| formula | case | method | remark | result |
|---|---|---|---|---|
| clean rutile SnO2 (110) surface | ordered monolayer of the sulfonic acid C4H10O3S (R-SO3H → RSO3* + H*, R = butyl, H* on a surface anion), packing density 4.66 molecules/nm², 2 per supercell | rev-vdW-DF2 | sensitive to the slab's thickness; not every molecule is bonded to the surface | number of gauche bonds in the tails 0 per cell; mean number of bonds to the surface 1 per molecule; mean bond length from the molecule's O to the surface's Sn 2.15 Å |
| clean NiAl(110) surface | ordered monolayer of the phosphonic acid C10H6F17O3P (R-PO(OH)2 → RPO3* + H2, R = 1H,1H,2H,2H-perfluorodecyl), packing density 2.47 molecules/nm², 2 per supercell | rev-vdW-DF2 | - | number of gauche bonds in the tails 0 per cell; mean number of bonds to the surface 4 per molecule; mean bond length from the molecule's O to the surface's Al 1.90 Å; mean bond length from the molecule's O to the surface's Ni 2.16 Å |
| clean Mo(110) | ordered monolayer of the phosphonic acid C11H26NO3P (R-PO(OH)2 → RPO3H* + ½ H2, R = 11-aminoundecyl), packing density 3.58 molecules/nm², 1 per supercell | rev-vdW-DF2 | - | number of gauche bonds in the tails 0 per cell; mean number of bonds to the surface 3 per molecule; mean bond length from the molecule's O to the surface's Mo 2.23 Å |
| bare Re(0001) | ordered monolayer of the phosphonic acid C10H6F17O3P (R-PO(OH)2 → RPO3H* + ½ H2, R = 1H,1H,2H,2H-perfluorodecyl), 3.05 molecules per nm², 1 per cell | rev-vdW-DF2 | - | number of gauche bonds in the tails 0 per cell; mean number of bonds to the surface 3 per molecule; mean bond length from the molecule's O to the surface's Re 2.33 Å |
| clean Co(0001) | ordered monolayer of the thiol C6H5F9S (R-SH → RS* + ½ H2, R = 1H,1H,2H,2H-perfluorohexyl), packing density 3.17 molecules/nm², 1 per supercell | rev-vdW-DF2 | - | number of gauche bonds in the tails 1 per cell; mean number of bonds to the surface 3 per molecule; mean bond length from the molecule's S to the surface's Co 2.23 Å |
| clean Ni(111) | ordered monolayer of the alcohol C10H5F17O (R-OH → RO* + ½ H2, R = 1H,1H,2H,2H-perfluorodecyl), packing density 2.4 molecules/nm², 1 per supercell | rev-vdW-DF2 | - | number of gauche bonds in the tails 0 per cell; mean number of bonds to the surface 3 per molecule; mean bond length from the molecule's O to the surface's Ni 1.96 Å |
| clean anatase TiO2(101) surface | ordered monolayer of the alcohol C10H5F17O (R-OH → RO* + H*, R = 1H,1H,2H,2H-perfluorodecyl, H* on a surface anion), packing density 2.58 molecules/nm², 1 per supercell | rev-vdW-DF2 | protons moved, so the layer isn't quite the equation's product | number of gauche bonds in the tails 0 per cell; mean number of bonds to the surface 1 per molecule; bond length from the molecule's O to the surface's Ti 2.25 Å |
| clean Ag(111) | ordered monolayer of the sulfonic acid C10H5F17O3S (R-SO3H → RSO3* + ½ H2, R = 1H,1H,2H,2H-perfluorodecyl), packing density 2.78 molecules/nm², 1 per supercell | rev-vdW-DF2 | - | number of gauche bonds in the tails 0 per cell; mean number of bonds to the surface 3 per molecule; mean bond length from the molecule's O to the surface's Ag 2.37 Å |
| clean Al(111) | ordered monolayer of the phosphonic acid C18H39O3P (R-PO(OH)2 → RPO3* + H2, R = octadecyl), packing density 4.15 molecules/nm², 2 per supercell | rev-vdW-DF2 | - | number of gauche bonds in the tails 0 per cell; mean number of bonds to the surface 3 per molecule; mean bond length from the molecule's O to the surface's Al 1.86 Å |
| bare Pt(111) | ordered monolayer of the phosphonic acid C10H6F17O3P (R-PO(OH)2 → RPO3* + H2, R = 1H,1H,2H,2H-perfluorodecyl), 3 molecules per nm², 1 per cell | rev-vdW-DF2 | - | number of gauche bonds in the tails 0 per cell; mean number of bonds to the surface 3 per molecule; mean bond length from the molecule's O to the surface's Pt 2.08 Å |
| wurtzite ZnO, clean (10-10) surface | ordered monolayer of the alcohol C18H38O (R-OH → RO* + H*, R = octadecyl, H* on a surface anion), packing density 2.98 molecules/nm², 1 per supercell | rev-vdW-DF2 | - | number of gauche bonds in the tails 0 per cell; mean number of bonds to the surface 1 per molecule; bond length from the molecule's O to the surface's Zn 1.94 Å |
| clean Cu(110) | ordered monolayer of the phosphonic acid C4H11O3P (R-PO(OH)2 → RPO3H* + ½ H2, R = butyl), packing density 3.72 molecules/nm², 1 per supercell | rev-vdW-DF2 | - | number of gauche bonds in the tails 0 per cell; mean number of bonds to the surface 3 per molecule; mean bond length from the molecule's O to the surface's Cu 2.06 Å |